Q: What does r2SCAN+rVV10 give for the etch step (*Si)2(*SiH)SiH + H(g) → (*Si)2SiH2 + *SiH (H• breaking the Si-Si dimer bond; doped with As; As in place of a subsurface Si, two bonds from the site) on (2×1) Si(100) with H on every dimer atom, one each (cell area 1.18 nm²)?
A: The ΔZPE of reaction (separated reactants → product) is 0.17 eV.

Q: What does r2SCAN+rVV10 give for the reaction Al-O + CH3OH → Al-OCH3 + H-O of one molecule with one Al-O bond in amorphous Al2O3 (at one 1.77 Å bond picked as typical, with the attacked Al bonded to 5 O, and the leaving O to 3 Al at angles of 127° and 130° to the bond) (remark: a learned potential made the glass; other bonds change too; the molecule splits at another bond first)?
A: The ZPE correction to the reaction energy (from the gas-phase molecule and pristine glass) is 0.16 eV.

Q: What does r2SCAN+rVV10 give for the reaction CH3* + H* → CH4(g) (recombinative desorption) at facing atoms of two dimer rows (Ge-CH3 and Ge-H) on H/Si(001)-(2×1), H-covered everywhere but the reaction site (surface supercell of 2.36 nm²) (remark: a state with two lone dangling bonds may have a lower, spin-polarized form)?
A: The ZPE correction to the reaction energy, with separated products as the final state is 0.02 eV.

Task: estimate the r2SCAN+rVV10 result for the reaction O-SiMe3* + Hf(NEtMe)4 → O-Hf(NEtMe)3* + SiMe3(NEtMe) (inhibitor's displacement; following O-H* + SiMe3(NMe2) → O-SiMe3* + HNMe2; the grafted Si is bonded to one O of the surface) on α-cristobalite SiO$_2$(101) surface with a single-silanol density of 4.9 nm⁻² (surface supercell of 1.63 nm²) (remark: other bonds change too).
Answer: zero-point vibrational energy (ZPVE) correction to the reaction energy between separated reactants and separated products 0.02 eV

Task: estimate the r2SCAN+rVV10 result for the reaction CH3* + H* → CH4(g) (recombinative desorption) at two neighbouring atoms of a step's edge (Si-CH3 and Si-H) on stepped (000$\bar{1}$) surface of 4H-SiC (bilayer step height), all other surface sites capped by H (surface supercell of 2.62 nm²) (remark: a state with two lone dangling bonds may have a lower, spin-polarized form; a structure isn't fully relaxed; its electronic state is in doubt).
Answer: ZPE correction to the reaction energy, with separated products as the final state -0.05 eV

Task: estimate the r2SCAN+rVV10 result for the reaction O-H* + HfCp2Cl2 → O-Hf(C5H5)2Cl* + HCl (first ligand exchange) on m-HfO$_2$($\bar{1}$11) surface with mixed hydroxylation, 2.3 bridging and 2.3 terminal OH per nm² (surface supercell of 1.31 nm²) (remark: the reference surface relaxed to a lower form; the surface rearranged as it relaxed).
Answer: zero-point vibrational energy (ZPVE) correction to the reaction energy between separated reactants and separated products -0.15 eV